[HSE06 on r²SCAN geometries] a-InGaO (In:Ga = 1:5), In atom (neighbours O at 2.08, 2.10, 2.11, 2.23, 2.24 and 2.33 Å; nearest metal Ga at 2.96 Å; 3.99 Å from the defect) at an O vacancy holding one H (charge 0; as H on metal; the missing O was bonded to 3 Ga; nearest metals Ga at 1.6 Å, Ga at 1.9 Å, Ga at 2.3 Å, Ga at 3.4 Å and Ga at 3.6 Å) (remark: not checked against measurements; a learned potential made the glass; this method's Ga and In couplings were 30 to 70% too small in two measured radicals; the isotropic part lacks core polarization; this form is never the stable one in HSE06): isotropic hyperfine interaction with the indium-115 nucleus = 26.9 MHz, smallest-magnitude eigenvalue of the In-115 hyperfine matrix = 26.4 MHz, intermediate-magnitude principal value of the ¹¹⁵In hyperfine tensor = 26.7 MHz, principal ¹¹⁵In hyperfine coupling constant of greatest magnitude = 27.5 MHz
[LAK on r²SCAN geometries] non-crystalline In–Ga–Zn oxide with [In]:[Ga]:[Zn] = 1:1:2, In atom (neighbours O at 2.05, 2.05, 2.13, 2.30 and 2.61 Å; nearest metal Zn at 3.15 Å; 6.39 Å from the defect) at an O vacancy holding one H (charge 0; as H on metal; the missing O was bonded to 1 Ga and 2 Zn; nearest metals Ga at 1.8 Å, Zn at 2.1 Å, Zn at 2.7 Å, Zn at 2.8 Å and Zn at 3.7 Å) (remark: not checked against measurements; a learned potential made the glass; it may ionize in a larger cell; the isotropic part lacks core polarization; this form is never the stable one in HSE06): isotropic hyperfine interaction with the indium-115 nucleus = 66.0 MHz, smallest-magnitude eigenvalue of the In-115 hyperfine matrix = 65.0 MHz, intermediate-magnitude principal value of the ¹¹⁵In hyperfine tensor = 65.0 MHz, principal ¹¹⁵In hyperfine coupling constant of greatest magnitude = 68.0 MHz
[LAK on r²SCAN geometries] non-crystalline In–Ga–Zn oxide with [In]:[Ga]:[Zn] = 3:2:1, metal with the most spin at an O vacancy holding one H (charge 0; with one electron trapped on metals) (remark: not checked against measurements; a learned potential made the glass; the isotropic part lacks core polarization; such forms are almost never the stable ones; most sites may ionize in a larger cell): isotropic ¹¹⁵In hyperfine coupling (mean over 4 sites where that is In) = 3695 MHz, lowest ¹¹⁵In Fermi contact hyperfine coupling over 4 sites where the metal in question is In = 2139 MHz, isotropic ¹¹⁵In HFCC (maximum over 4 sites with In as that atom) = 5305 MHz, scatter (1σ) of the isotropic ¹¹⁵In hyperfine coupling (over 4 sites where that is In) = 1564 MHz
[HSE06 on r²SCAN geometries] non-crystalline In–Ga–Zn oxide with [In]:[Ga]:[Zn] = 2:3:1, In atom (neighbours O at 2.17, 2.18, 2.19, 2.21 and 2.36 Å; H at 1.98 Å; nearest metal In at 2.98 Å; 1.98 Å from the defect) at an O vacancy holding one H (charge 0; as H on metal; the missing O was bonded to 1 In and 2 Ga; nearest metals Ga at 1.8 Å, Ga at 1.9 Å, In at 2.2 Å, Ga at 3.5 Å and Ga at 3.8 Å) (remark: not checked against measurements; a learned potential made the glass; this method's Ga and In couplings were 30 to 70% too small in two measured radicals; the isotropic part lacks core polarization; this form is never the stable one in HSE06): isotropic hyperfine interaction with the indium-115 nucleus = 208 MHz, smallest-magnitude eigenvalue of the In-115 hyperfine matrix = 198 MHz, intermediate-magnitude principal value of the ¹¹⁵In hyperfine tensor = 198 MHz, principal ¹¹⁵In hyperfine coupling constant of greatest magnitude = 229 MHz
[r2SCAN meta-GGA] a-InGaO (In:Ga = 1:1), In atom (neighbours O at 2.05, 2.05, 2.08 and 2.25 Å; nearest metal Ga at 3.03 Å; 1.97 Å from the defect) with the most spin in its sphere at an O vacancy (charge +1; the missing O was bonded to 3 In; nearest metals In at 2.0 Å, In at 2.0 Å, In at 2.4 Å, Ga at 3.2 Å and In at 3.5 Å) (remark: not checked against measurements; a learned potential made the glass; this method's Ga and In couplings were 30 to 70% too small in two measured radicals; the isotropic part lacks core polarization; this form is never the stable one in HSE06): isotropic hyperfine interaction with the indium-115 nucleus = 1972 MHz, smallest-magnitude eigenvalue of the In-115 hyperfine matrix = 1913 MHz, intermediate-magnitude principal value of the ¹¹⁵In hyperfine tensor = 1919 MHz, principal ¹¹⁵In hyperfine coupling constant of greatest magnitude = 2083 MHz
[HSE06 on r²SCAN geometries] non-crystalline In–Ga–Zn oxide with [In]:[Ga]:[Zn] = 2:1:2, In atom (neighbours O at 2.05, 2.13, 2.15, 2.17 and 2.23 Å; nearest metal Ga at 2.89 Å; 2.36 Å from the defect) at an O vacancy (charge +1; the missing O was bonded to 3 In and 1 Ga; nearest metals Ga at 1.8 Å, In at 2.4 Å, In at 2.4 Å, In at 2.5 Å and Ga at 3.6 Å) (remark: not checked against measurements; a learned potential made the glass; this method's Ga and In couplings were 30 to 70% too small in two measured radicals; the isotropic part lacks core polarization; this form is never the stable one in HSE06): isotropic hyperfine interaction with the indium-115 nucleus = 76.4 MHz, smallest-magnitude eigenvalue of the In-115 hyperfine matrix = 71.0 MHz, intermediate-magnitude principal value of the ¹¹⁵In hyperfine tensor = 72.0 MHz, principal ¹¹⁵In hyperfine coupling constant of greatest magnitude = 86.1 MHz
[LAK on r²SCAN geometries] low-density amorphous InGaZnO4 (5.24 g/cm³), In atom (neighbours O at 2.06, 2.06, 2.09 and 2.11 Å; nearest metal Zn at 3.24 Å; 5.4 Å from the defect) at an O vacancy (charge +1; the missing O was bonded to 1 In, 1 Ga and 2 Zn; nearest metals In at 1.9 Å, Zn at 2.3 Å, Zn at 2.4 Å, Ga at 2.7 Å and Zn at 3.6 Å) (remark: not checked against measurements; a learned potential made the glass; the isotropic part lacks core polarization; this form is never the stable one in HSE06): isotropic hyperfine interaction with the indium-115 nucleus = 131 MHz, smallest-magnitude eigenvalue of the In-115 hyperfine matrix = 128 MHz, intermediate-magnitude principal value of the ¹¹⁵In hyperfine tensor = 128 MHz, principal ¹¹⁵In hyperfine coupling constant of greatest magnitude = 137 MHz
[HSE06 on r²SCAN geometries] amorphous In-Ga oxide (In:Ga = 1:2), In atom (neighbours O at 2.04, 2.13, 2.14, 2.23 and 2.23 Å; nearest metal Ga at 2.95 Å; 4.39 Å from the defect) at an O vacancy (charge +1; the missing O was bonded to 1 In and 2 Ga; nearest metals Ga at 1.8 Å, Ga at 1.9 Å, In at 2.0 Å, Ga at 3.0 Å and Ga at 3.3 Å) (remark: not checked against measurements; a learned potential made the glass; this method's Ga and In couplings were 30 to 70% too small in two measured radicals; the isotropic part lacks core polarization; this form is never the stable one in HSE06): isotropic hyperfine interaction with the indium-115 nucleus = 148 MHz, smallest-magnitude eigenvalue of the In-115 hyperfine matrix = 146 MHz, intermediate-magnitude principal value of the ¹¹⁵In hyperfine tensor = 146 MHz, principal ¹¹⁵In hyperfine coupling constant of greatest magnitude = 152 MHz
[LAK on r²SCAN geometries] non-crystalline In–Ga–Zn oxide with [In]:[Ga]:[Zn] = 3:1:2, In atom (neighbours O at 2.12, 2.14, 2.17, 2.19, 2.25 and 2.36 Å; nearest metal Zn at 3.02 Å; 3.52 Å from the defect) at interstitial H (charge 0; as H on metal; nearest metals Zn at 1.7 Å, Zn at 1.9 Å, In at 2.7 Å, Ga at 3.1 Å and In at 3.3 Å) (remark: a learned potential made the glass; the structure isn't a minimum in HSE06; the isotropic part lacks core polarization; this form is never the stable one in HSE06): isotropic hyperfine interaction with the indium-115 nucleus = -36.5 MHz, smallest-magnitude eigenvalue of the In-115 hyperfine matrix = -35.7 MHz, intermediate-magnitude principal value of the ¹¹⁵In hyperfine tensor = -36.4 MHz, principal ¹¹⁵In hyperfine coupling constant of greatest magnitude = -37.3 MHz
[HSE06 on r²SCAN geometries] a-InZnO (In:Zn = 1:2), In atom (neighbours O at 2.08, 2.09, 2.11, 2.17 and 2.20 Å; nearest metal Zn at 3.05 Å; 4.82 Å from the defect) at an O vacancy (charge +1; the missing O was bonded to 2 In and 2 Zn; nearest metals In at 2.0 Å, Zn at 2.3 Å, Zn at 2.5 Å, In at 2.7 Å and Zn at 3.2 Å) (remark: not checked against measurements; a learned potential made the glass; it may ionize in a larger cell; this method's Ga and In couplings were 30 to 70% too small in two measured radicals; the isotropic part lacks core polarization; this form is never the stable one in HSE06): isotropic hyperfine interaction with the indium-115 nucleus = 43.8 MHz, smallest-magnitude eigenvalue of the In-115 hyperfine matrix = 42.5 MHz, intermediate-magnitude principal value of the ¹¹⁵In hyperfine tensor = 42.7 MHz, principal ¹¹⁵In hyperfine coupling constant of greatest magnitude = 46.4 MHz
[r2SCAN meta-GGA] non-crystalline In–Ga–Zn oxide with [In]:[Ga]:[Zn] = 1:3:2, In atom (neighbours O at 2.08, 2.17, 2.21, 2.23, 2.28 and 2.37 Å; nearest metal Zn at 3.11 Å; 6.29 Å from the defect) at an O vacancy holding one H (charge 0; as H on metal; the missing O was bonded to 3 Ga; nearest metals Ga at 1.9 Å, Ga at 1.9 Å, Ga at 2.5 Å, Ga at 3.3 Å and Ga at 3.3 Å) (remark: not checked against measurements; a learned potential made the glass; this method's Ga and In couplings were 30 to 70% too small in two measured radicals; the isotropic part lacks core polarization; this form is never the stable one in HSE06): isotropic hyperfine interaction with the indium-115 nucleus = 55.9 MHz, smallest-magnitude eigenvalue of the In-115 hyperfine matrix = 55.1 MHz, intermediate-magnitude principal value of the ¹¹⁵In hyperfine tensor = 55.6 MHz, principal ¹¹⁵In hyperfine coupling constant of greatest magnitude = 57.1 MHz
[HSE06 on r²SCAN geometries] non-crystalline In–Ga–Zn oxide with [In]:[Ga]:[Zn] = 5:1:3, In atom (neighbours O at 2.09, 2.13, 2.15, 2.24 and 2.25 Å; nearest metal Zn at 3.22 Å; 2.18 Å from the defect) at an O vacancy (charge +1; the missing O was bonded to 2 In and 2 Zn; nearest metals Zn at 1.7 Å, In at 2.1 Å, In at 2.2 Å, Zn at 2.9 Å and Zn at 3.4 Å) (remark: not checked against measurements; a learned potential made the glass; the structure isn't a minimum in HSE06; it may ionize in a larger cell; this method's Ga and In couplings were 30 to 70% too small in two measured radicals; the isotropic part lacks core polarization; this form is never the stable one in HSE06): isotropic hyperfine interaction with the indium-115 nucleus = 258 MHz, smallest-magnitude eigenvalue of the In-115 hyperfine matrix = 238 MHz, intermediate-magnitude principal value of the ¹¹⁵In hyperfine tensor = 239 MHz, principal ¹¹⁵In hyperfine coupling constant of greatest magnitude = 297 MHz